Within ωB97M-V/SMD//B3LYP-D4 with 12 explicit outer waters and a learned potential's vibrations, the aqueous conversion of [Al(C4H4O6)(H2O)4]⁺ (octahedral, singlet, ligand bound by 1 alcohol O and 1 carboxyl O, protonated at alcohol O and carboxyl O) to [Al(C4H4O6)(H2O)5]⁺ (octahedral, singlet, ligand bound by 1 carboxyl O, protonated at alcohol O ×2) (balanced by liquid water; ligand, in any protonation state: L-tartrate) (remark: not checked against measurements; unsure by about 10 kJ/mol) is found to have a ΔG⦵ at 25 °C of 3.0 kJ/mol.

O on N's site next to O on N's site in wurtzite AlN (P63mc) (charge -2, atom: O with 3 Al at 1.72 to 1.84 Å, part of the defect) was studied in PBEsol ΔSCF on r2SCAN geometries (remark: such values missed their lab check), where its O 1s core-level binding energy shift relative to substitutional O on the N site in charge state +1 equals -4.33 eV.

Within LAK on r2SCAN geometries, an In atom (neighbours O at 2.07, 2.10, 2.13, 2.19, 2.20 and 2.30 Å; nearest metal In at 3.17 Å; 2.67 Å from the defect) at interstitial H (charge 0; as H on metal; nearest metals Ga at 1.9 Å, Ga at 2.5 Å, In at 2.7 Å, Ga at 2.7 Å and In at 2.7 Å) in amorphous In-Ga oxide (In:Ga = 1:1) (remark: a learned potential made the glass; the isotropic part lacks core polarization; this form is never the stable one in HSE06) is found to have a ¹¹⁵In hyperfine tensor average (A_xx + A_yy + A_zz)/3 of -51.1 MHz, a principal ¹¹⁵In hyperfine coupling constant of least magnitude of -50.7 MHz, an intermediate-magnitude principal value of the ¹¹⁵In hyperfine tensor of -50.9 MHz and a principal value of A(¹¹⁵In) with the largest magnitude of -51.8 MHz.

The Cr_Hf defect in monoclinic HfO2 (charge 0, spin 1, about C1 symmetry, nucleus: O with 1 Cr at 1.81 Å and 2 Hf at 2.21 to 2.23 Å, 1.81 Å from the atom with the most spin) was studied in HSE, where its ¹⁷O HFC principal value A_ii (lowest in magnitude) equals -6.52 MHz, its principal component of A(¹⁷O) with the second-largest magnitude equals 8.79 MHz, its ¹⁷O HFC principal value A_ii (greatest in magnitude) equals 17.6 MHz and its core spin-polarisation contribution to A_iso(¹⁷O) equals -4.85 MHz.

Within r2SCAN on HSE06 geometries, Al on Hf's site in HfZrO4 (Pc) (polar orthorhombic phase, Hf and Zr in alternate (001) planes, charge 0, spin 1/2, about C1 symmetry, nucleus: Zr with 7 O at 2.01 to 2.40 Å, 2.4 Å from the atom with the most spin) (remark: a lower, rearranged state exists; the isotropic part is numerically unsure by about 3 MHz; the isotropic part lacks core polarization; in a test radical the isotropic part was over 25% off the all-electron value) is found to have a ⁹¹Zr Fermi contact term A_iso of 4.48 MHz.

An O atom (bonded to 1 Ga and 2 Zn at 1.82 to 1.94 Å) in a-GaZnO (Ga:Zn = 2:1) (defect-free quenched configuration #1) was studied in HSE06 on r2SCAN geometries (remark: such values missed their lab check; a learned potential made the glass), where its oxygen-17 quadrupolar coupling C_Q equals 4.61 MHz.

Within r²SCAN, the Cu_Si defect in zincblende SiGe (ordered alloy, lowest-energy configuration for each charge state) (remark: the spin is unsure; not checked against measurements) is found to have a V_rel (q = 0) of -1.4 Å^3, a biaxial strain coefficient of the defect formation energy ((001) plane, tensile positive), lowest value over all orientations, charge state 0 of -9 meV/%, a largest (most positive or least negative) strain derivative of the formation energy among defect orientations, (001) biaxial tension, q = 0 of 46 meV/%, a strain derivative of the defect formation energy for uniaxial stress along [110] (tensile strain positive), charge state 0, minimum over defect orientations of -10 meV/% and a maximum ∂E_form/∂ε over orientations, uniaxial tension along [110] with lateral relaxation, charge state 0 of 37 meV/%.

Within HSE06 on r2SCAN geometries, a Zn atom (neighbours O at 1.91, 1.97, 1.97 and 2.07 Å; nearest metal In at 2.93 Å; 2.52 Å from the defect) at interstitial H (charge +1; as a hydroxyl; nearest metals Zn at 2.5 Å, Ga at 2.7 Å, In at 2.8 Å, Zn at 2.9 Å and Zn at 3.0 Å) in InGaZnO4 (amorphous, low density, 5.53 g/cm³) (remark: such values missed their lab check; a learned potential made the glass) is found to have a nuclear quadrupole coupling constant C_Q of ⁶⁷Zn of 22.7 MHz and a η (EFG) of 0.45.

diffusion of the O self-interstitial in bulk corundum Al2O3 (defect charge state -2) was studied in HSE (remark: not checked against measurements; no finite-size charge correction), where its migration activation energy equals 0.51 eV.

Within HSE06+rVV10 on r2SCAN+rVV10 geometries, single Li atom on free-standing monolayer 1H-MoS2 with a single Mo vacancy (remark: not checked against measurements; a trap on the path costs more to leave; leaving the opening costs more; this method shows no barrier at that structure) is found to have a through-plane migration barrier across the sheet from the landing site of -0.04 eV.

Within LDA, polar orthorhombic (Pca21) ZrO2 ((111) film at 0% biaxial strain, single domain, axis 1 the long one and 3 along the polarization as counted from fluorite) (remark: not checked against measurements) is found to have a piezoelectric stress constant e33 of -1.78 C m⁻², a piezoelectric stress constant e31 of -1.21 C m⁻², a piezoelectric stress constant e32 of -1.72 C m⁻², a piezoelectric stress constant e15 of -0.19 C m⁻² and a piezoelectric stress constant e24 of 0.77 C m⁻².

Within r2SCAN-D4//ωB97X-D3(BJ), the gas-phase abstraction Cu(iPr-amd) + OH → Cu(CH3CH(CH3)NC(CH2)NCH(CH3)CH3) + H2O (iPr-amd: N,N'-diisopropylacetamidinate) (remark: the same calculation in ωB97M-V missed its lab check on transition metals' reaction enthalpies) is found to have a heat of reaction ΔH at 298 K of -101.0 kJ/mol.

Within LAK on r2SCAN geometries, a Zn atom (bonded to 4 O; 3.92 Å from the defect) at interstitial H (charge -1; as H on metal; nearest metals Zn at 1.5 Å, Ga at 2.1 Å, In at 3.3 Å, Zn at 3.4 Å and Ga at 3.5 Å) in a-In–Ga–Zn–O with cation ratio In:Ga:Zn = 1:2:1 (remark: such values missed their lab check; a learned potential made the glass; usually not the lowest form at this charge; includes a lasting rearrangement of the glass) is found to have a nuclear quadrupole coupling constant C_Q of ⁶⁷Zn of 17.0 MHz.

Within harmonic transition-state theory on RPBE//rev-vdW-DF2, the reaction Ni(CO)4* → Ni(CO)3* + CO* on Ni/Si-terminated NiSi(111) precovered with 2.6 H per nm² (slab area 1.16 × 10⁻¹⁴ cm² per cell) (remark: only an estimate, as no saddle converged; may be too fast, as any rise to the separated fragments isn't counted) is found to have a log₁₀ of the reaction probability per gas-surface collision at 300 °C, without blocking by the layer of -10.6.

An inhibitor layer of 1-octanethiol (bound by OctSH → C8H17S* + ½ H2) on TiN(100) (clean surface) (1.78 nm² of surface per supercell) was studied in r2SCAN+rVV10 (remark: this method missed its lab check on layers' densities and losses; the layer may not be full), where its reaction energy per added molecule from 5 to 5.6 per nm² equals -1.85 eV.

the gas-phase reaction ZrI4 + NH3 → ZrI3(NH2) + HI was studied in transition-state theory on ωB97M(2)//PBE0-D3(BJ) (remark: not checked against measurements; the barrier from the reactants' complex may be much higher), where its base-10 logarithm of the per-molecule reaction rate in s⁻¹ at 200 °C and p(co-reactant) = 100 Pa equals -6.0, its base-10 logarithm of the per-molecule reaction rate in s⁻¹ at 300 °C and p(co-reactant) = 100 Pa equals -4.3 and its base-10 logarithm of the per-molecule reaction rate in s⁻¹ at 400 °C and p(co-reactant) = 100 Pa equals -3.1.

the reaction Ru(CH2CHCH2)2(cod)(g) + 14 HCOOH(g) → Ru(s) + 28 CO(g) + 25 H2(g) (cod: 1,5-cyclooctadiene) was studied in rev-vdW-DF2 (remark: this method missed its lab check, putting depositions too far uphill), where its ΔE_el for the reaction equals 34.90 eV, its Gibbs reaction energy at 200 °C, all gases at 1 bar each equals 3.07 eV, its Gibbs reaction energy at 300 °C, all gases at 1 bar each equals -2.23 eV and its Gibbs reaction energy at 400 °C, all gases at 1 bar each equals -7.57 eV.

Within PBEsol ΔSCF on HSE06 geometries, an In atom (bonded to 4 O at 2.08 to 2.12 Å; 4.0 Å from the defect's centre; 0.8 Å into the amorphous Al2O3 from the interface) at an O vacancy with added H (charge +3; 2.2 Å into the amorphous In3GaZn2O8 from the interface) in a stack of amorphous Al2O3 on amorphous In3GaZn2O8 (remark: atoms' shifts narrowly missed their lab check; one small model of the interface; includes a wider rearrangement of the stack; atoms move off their sites; the passivant doesn't stay bonded at the defect; a final state kept from drawing electrons into an empty level) is found to have a defect-induced shift in the In 3d binding energy of the same atom of 1.09 eV, an In 3d binding-energy shift excluding final-state screening, vs. the same atom with no defect of 1.11 eV and a contribution of final-state screening to the indium 3d XPS shift compared with the same atom without the defect of -0.02 eV.

solid-phase W(C2HF6P)(CO)5 (with C2HF6P given by the SMILES FC(F)(F)PC(F)(F)F) (molecular crystal in the P-1 structure, primitive cell of 2 formula units) was studied in r2SCAN+rVV10//rev-vdW-DF2 (remark: the same calculation in rev-vdW-DF2 missed its lab check on differences between like compounds), where its static sublimation energy without vibrational contributions equals 103.3 kJ/mol and its heat of sublimation at 298 K equals 97.8 kJ/mol.

Within a collision-limit estimate on ωB97M(2)//PBE0-D3(BJ), the gas-phase reaction TeMe(NHMe) → TeMe + NHMe (remark: not checked against measurements; spin-orbit coupling is treated only roughly) is found to have a maximum possible log10 k∞ at 200 °C, k∞ in s⁻¹ of -3.8, a maximum possible log10 k∞ at 300 °C, k∞ in s⁻¹ of 0.0 and a maximum possible log10 k∞ at 400 °C, k∞ in s⁻¹ of 2.7.

inward C diffusion at Rh(111) (1.8 C atoms/nm², from the lowest-energy site within 2.15 Å below the surface to the lowest-energy site at a depth of 2.15–4.3 Å) was studied in RPBE on rescaled rev-vdW-DF2 geometries, where its overall electronic energy barrier (w/o ZPVE) equals 2.38 eV.

Within HSE06 on r2SCAN+rVV10 geometries, the iron–oxygen vacancy pair (Fe on the Ti site) located at the 180° (100) domain boundary in tetragonal PbTiO3 (SrTiO3-clamped a and b, pair at (0.5, 0.5, 0.5) and (0.5, 0, 0.5) of nonpolar parent cell, total charge +1, DW area 65 Å²/pair, moving DW kept flat) (remark: not checked against measurements; may not be converged with the cell's length) is found to have an intrinsic domain-wall motion barrier (no defect) for the same wall area of 0.402 eV.

An In atom (bonded to 6 O at 2.09 to 2.37 Å) in a-In–Ga–Zn–O with cation ratio In:Ga:Zn = 2:3:1 (defect-free quenched configuration #1) was studied in r²SCAN (remark: such values missed their lab check, which had only other elements; a learned potential made the glass), where its ¹¹⁵In nuclear quadrupole coupling constant (C_Q) equals 204 MHz and its η (EFG) equals 0.12.

Within GGA-PBEsol, Al (No. 225) (uniaxial tension along [111] superimposed on a constant hydrostatic tensile stress of 2 GPa, other stress components relaxed, stress and strain relative to the hydrostatic state) (remark: not checked against measurements; in r2SCAN an instability sets in before the peak) is found to have an ideal tensile strength (first maximum of the true stress) of 9.85 GPa and a nominal tensile strain at the stress maximum of 27.5 %.

Within harmonic transition-state theory on optB88-vdW//rev-vdW-DF2, the surface step cyclo[CH(SiH3)CHCHCHCH]* → (Cp)* + SiH3* on the Ru/Si-terminated CsCl-type RuSi(110) surface (remark: the same calculation in rev-vdW-DF2 missed its lab check on barriers; it probably has a faster way to split) is found to have a log10(k_f/s⁻¹) at 200 °C of 4.5, a log10(k_f/s⁻¹) at 300 °C of 6.2, a log10(k_f/s⁻¹) at 400 °C of 7.4, a log10(k_rev/s⁻¹) at 300 °C, per site at unit coverages of 7.1 and a log10 of the reaction probability per incident gas molecule at 300 °C of 0.0.

initially bare Mo(110), after adsorbing 7.2 H per nm² (0.84 nm² cell) was studied in r2SCAN+rVV10, where its avg. Bader partial charge, added H on 3 Mo equals -0.49 e and its mean H-Mo bond length for added H bonded to 3 Mo equals 1.992 Å.

Within DD-RSH-CAM, Ge on C's site in 3C-SiC (F-43m) is found to have a zero-phonon line for electron capture in charge state +1 of 1.84 eV, a relaxation energy for electron capture in charge state +1 of 0.37 eV, an average phonon energy for electron capture in charge state +1 of 84 meV, a lower limit on the Huang–Rhys factor for electron capture by a center of charge +1 of 4.4, a classical electron capture barrier for charge state +1 of 1.46 eV and an emission peak energy for radiative electron capture in charge state +1 of 1.47 eV.

Within r²SCAN, h-BN-like bulk Al0.67Sc0.33N (layers kept flat) with 12.5% of the cations replaced by Mg and 4.17% of the N atoms removed for charge compensation (fully relaxed, single Al26Sc16Mg6N46 SQS) (remark: not checked against measurements) is found to have an a-axis length of 3.483 Å and a unit-cell edge c of 4.302 Å.

Within r²SCAN, slip by 1/6[11-2] on (111) in Ir3Ta (Pm-3m) (between atomic planes 2.25 Å apart) is found to have a modulus of the Burgers vector for this slip of 1.592 Å.

Within rev-vdW-DF2, CCC adsorbed on Si-terminated tetragonal WSi2(112) (remark: this method missed its lab check; the surface itself rearranges) is found to have an E_form using CH4 gas and H2 gas as references of 5.26 eV.

one Sn atom on a freestanding ML h-BN membrane with a single N-site vacancy (V_N) was studied in HSE06+rVV10 on r2SCAN+rVV10 geometries (remark: not checked against measurements), where its through-sheet diffusion barrier from above, starting at the landing site equals 5.37 eV and its permeation barrier through the sheet from the lower side, relative to the adsorption site where the atom lands equals 5.37 eV.

Within HSE06-D3(BJ)//r2SCAN+rVV10, the etch step *SnF + HF(g) → *SnF-F + H (on 1 O) (HF splitting its H-F bond) on fluorinated rutile SnO2(110), with 4.7 terminal F and 4.7 bridging F per nm² (simulation box with 1.29 nm² in-plane area) (remark: sensitive to the slab's thickness) is found to have a calculated gap between the highest occupied and lowest unoccupied levels of the thin slab before reaction, including surface states of 3.25 eV, a HOMO level of the slab before the etch step (E_vac = 0) of -10.97 eV, a slab LUMO energy vs. vacuum before the reaction step of -7.72 eV, a calculated thin-slab bandgap (transition state, surface states included) of 3.23 eV and a calculated E_gap (thin slab, incl. surface states, products adsorbed) of 3.25 eV.